Simulation summary

substitutional Mg at the Al site of the Σ5 (310)[001] symmetric tilt grain boundary in CsCl-type NiAl (Al substitutional site, 1.9 Å off the boundary plane, 1 solute/0.78 nm²) was studied in r2SCAN (remark: not checked against measurements), where its solute segregation energy, referenced to a substitutional site in bulk NiAl (negative values favour segregation) equals -0.22 eV.